First-principles data

Crystal; System; Functional; Remark; ΔG(separated reactants → product complex) at 25 °C [kJ/mol]
wet-chemical scission of the titanium silicate model compound TiF3–OSi(OH)3 at its Ti–O linkage by HF combined with H3O⁺ in aqueous medium; 3 further explicit waters, etchant at 1 mol/L, its parts already together, a path on which the metal first binds the new group; ωB97M-V/SMD//B3LYP-D4; "this method missed its lab check; includes the metal's uptake of water; the metal may hold too few waters; forms with a further bridge, which can be much lower, were left out"; -38.8
attack of HF2⁻ on SiF3-CH2Si(OH)3 (a cluster representing SiC or SiCO) with Si–C cleavage in water; 3 further explicit waters, etchant at 1 mol/L, associative path; r2SCAN-D4/SMD//B3LYP-D4; this method missed its lab check; -143.5
HF2⁻-induced splitting of Si(OSiH3)F2-OSiH3 (SiO2 model cluster) at its Si–O bond under aqueous conditions; 1 further explicit water, etchant at 1 mol/L, associative path; r2SCAN-D4/SMD//B3LYP-D4; "this method missed its lab check; with so few waters the separated reactants lie too high, so the etchant seems too reactive"; -15.0
wet-chemical scission of the scandium silicate model compound Sc(OH)2(H2O)–OSi(OH)3 at its Sc–O linkage by HF combined with H3O⁺ in aqueous medium; 3 further explicit waters, etchant at 1 mol/L, its parts already together, a path on which the metal first binds the new group; LC-ωPBE-D3(BJ)/SMD//B3LYP-D4; "this method missed its lab check; includes the metal's uptake of water; the metal may hold too few waters; forms with a further bridge, which can be much lower, were left out"; -121.0
the aqueous cleavage of the Si-N bond of Si(NH2)(OH)2-N(SiH3)2 (a cluster model of silicon nitride) by water (helped by NH3); 3 further explicit waters, etchant at 1 mol/L, associative path; ωB97M-V/SMD//B3LYP-D4; this method missed its lab check; -28.3
aqueous cleavage of the Si-N bond of Si(NHSiH3)(OH)2-NHSiH3 (a cluster model of silicon nitride) by the HO2⁻ anion with its O-O bond intact; 3 further explicit waters, etchant at 1 mol/L, associative path; r2SCAN-D4/SMD//B3LYP-D4; this method missed its lab check; -31.5
aqueous cleavage of the Si-H bond of Si(CH3)3-H (a cluster model of hydrogen-rich SiC or SiCO) by F⁻; 3 further explicit waters, etchant at 1 mol/L, associative path; r2SCAN-D4/SMD//B3LYP-D4; this method missed its lab check; -2.2
H3PO4-induced splitting of Si(OH)F2-OSiH3 (SiO2 model cluster) at its Si–O bond with H3O⁺ as co-reactant under aqueous conditions; 3 further explicit waters, etchant at 1 mol/L, its parts already together, associative path; PBE0-D3(BJ)/SMD//B3LYP-D4; this method missed its lab check; 39.0